Calculated properties

We ran PBEsol on Si: silicon with 1 As, 1 F and 2 H added, and 2 Si removed, structure 051e50 and found that its E − E_start is -1.99 eV.
We ran PBEsol on HfO2: polar orthorhombic HfO2 with 1 La, 1 O, 1 Y and 2 H added, and 2 Hf removed, in charge state −2, structure cc9711 and found that its E − E_start is -0.05 eV.
We ran r²SCAN on WSe2: monolayer WSe2 with 2 O and 1 H added, and 1 Se removed, structure e1ad35 and found that its E − E_start is 0.56 eV.
We ran r²SCAN on GaN: GaN with 2 C added and 1 N removed, structure 397de9 and found that its E − E_start is -0.59 eV.
When SiC: 4H-SiC with 3 Si added and 2 C removed, structure 2a9c57 is calculated with PBEsol, the E − E_start is -2.44 eV.